Q: What does optB86b-vdW give for neutral antisite zinc on the tellurium sublattice in Hg₂Se₄TeZn₃ (space group R3m) (40-site supercell, all Δμ = 0 relative to the elemental phases) (remark: doubtful: it includes the strain energy of another functional's geometry)?
A: The E_form is 2.78 eV.

Task: estimate the PBEsol result for a neutral silicon-site vacancy (8-fold site) in ordered Ru₂Ge₁.₅Si₁.₅ (space group C2) (40-site supercell, all Δμ = 0 relative to the elemental phases).
Answer: E_form 3.97 eV

Task: estimate the rMS-RPBEl result for a neutral magnesium self-interstitial in Cd₃Mg₂S₄Te (space group R3m) (40-site supercell, all Δμ = 0 relative to the elemental phases) (remark: doubtful: it includes the strain energy of another functional's geometry).
Answer: E_form 2.59 eV

Task: estimate the r2SCAN+D4 result for a neutral antimony self-interstitial in AlAs₃In₇Sb₅ (space group P3m1) (48-site supercell, all Δμ = 0 relative to the elemental phases).
Answer: E_form 2.38 eV

Q: What does HSE06 give for a neutral Ge vacancy in Sr3GeSe4 (space group Pmn21) (32-atom cell, from the pure elements) (remark: doubtful: the cell, or its vacuum, may be too small for this result)?
A: The E_form is 1.19 eV.

Q: What does r2SCAN give for a neutral Sc interstitial in Sc2Se (space group P-3m1) (27-atom cell, Se-rich) (remark: doubtful: a label or description may not fit the structure that was computed)?
A: The E_form is 3.81 eV.

Task: estimate the PBEsol result for a neutral aluminum-site vacancy (site 3 of 3) in Al₂La₃Mg (space group P3̄m1) (48-site supercell, all Δμ = 0 relative to the elemental phases).
Answer: E_form 1.52 eV

Q: What does PET-OMat-S (machine-learned potential) give for a neutral platinum-site vacancy in BaIn₃Pt (space group P4/nmm) (30-site supercell, all Δμ = 0 relative to the elemental phases)?
A: The E_form is 1.59 eV.

Task: estimate the HSE06 result for neutral antisite niobium on the tin sublattice (site 2 of 2) in MoNbS₈Sn₂ (space group Pmm2) (24-site supercell, all Δμ = 0 relative to the elemental phases) (remark: doubtful: it includes the strain energy of another functional's geometry).
Answer: E_form -3.07 eV

Task: estimate the HSE06 result for a neutral interstitial oxygen atom in MgMo₂Si₂ (space group P4/mbm) (30-site supercell, all Δμ = 0 relative to the elemental phases) (remark: doubtful: it includes the strain energy of another functional's geometry).
Answer: E_form -0.55 eV

Task: estimate the r2SCAN result for neutral antisite germanium on the carbon sublattice (site 1 of 4) in ordered Ge₁.₇₅Si₀.₂₅C (space group P3m1) (36-site supercell, all Δμ = 0 relative to the elemental phases).
Answer: E_form -0.63 eV

Q: What does HSE06 give for a neutral Rb interstitial in Rb2GeAs2 (space group Ibam) (30-atom cell, from the pure elements) (remark: doubtful: it includes the strain energy of another functional's geometry)?
A: The E_form is 1.32 eV.

Q: What does r2SCAN give for a neutral germanium self-interstitial in Ge₃RuSr (space group P6₃/mmc) (30-site supercell, all Δμ = 0 relative to the elemental phases)?
A: The E_form is 3.20 eV.

Q: What does PET-OMAD-S (machine-learned potential) give for neutral antisite titanium on the hafnium sublattice in Hf₂RhTi₃ (space group R3̄m) (24-site supercell, all Δμ = 0 relative to the elemental phases)?
A: The E_form is 0.28 eV.

Task: estimate the r2SCAN result for a neutral interstitial fluorine atom in Cd₆SSe₂Te₃ (space group C222) (24-site supercell, all Δμ = 0 relative to the elemental phases).
Answer: E_form -2.25 eV

Q: What does r2SCAN give for a neutral Ti vacancy (site 2 of 3) in ZrTi5C6 (space group P4/mmm) (48-atom cell, from the pure elements)?
A: The E_form is 9.27 eV.

Task: estimate the HSE06 result for a neutral nitrogen-site vacancy (next to 3 Ca and 3 Sn) in Ca₄GeN₈Sn₃ (space group R3̄m) (32-site supercell, all Δμ = 0 relative to the elemental phases) (remark: doubtful: it includes the strain energy of another functional's geometry).
Answer: E_form 2.85 eV

Q: What does WC give for a neutral aluminum-site vacancy (next to 8 Al and 1 Fe) in Al₁₁FeLa (space group P1̄) (26-site supercell, all Δμ = 0 relative to the elemental phases) (remark: doubtful: it includes the strain energy of another functional's geometry)?
A: The E_form is 0.81 eV.

Task: estimate the PBEsol result for a neutral zirconium self-interstitial in Hf₂RhZr (space group P4/mmm) (32-site supercell, all Δμ = 0 relative to the elemental phases).
Answer: E_form 3.83 eV

Q: What does HSE06 give for a neutral O vacancy (next to 2 Hf and 1 Nb) in TiHf2NbO8 (space group Cmmm) (24-atom cell, from the pure elements) (remark: doubtful: it includes the strain energy of another functional's geometry)?
A: The E_form is 7.58 eV.

Task: estimate the PBEsol result for a neutral Rh-on-Ge antisite in Mn2Rh3Ge (space group P-3m1) (36-atom cell, from the pure elements).
Answer: E_form 2.34 eV

Q: What does r2SCAN+SOC give for neutral antisite niobium on the gold sublattice in Au₂Nb₂V (space group I4/mmm) (25-site supercell, all Δμ = 0 relative to the elemental phases) (remark: doubtful: it includes the strain energy of another functional's geometry)?
A: The E_form is 1.03 eV.

Q: What does PBEsol give for neutral antisite silicon on the carbon sublattice (site 2 of 2) in ordered Ge₀.₅Si₅.₅C (space group Cm) (28-site supercell, all Δμ = 0 relative to the elemental phases)?
A: The E_form is -0.92 eV.

Task: estimate the LDA result for a neutral Se vacancy in a sheet of Ga2TeSe (32-atom cell, from the pure elements) (remark: doubtful: it includes the strain energy of another functional's geometry).
Answer: E_form 2.82 eV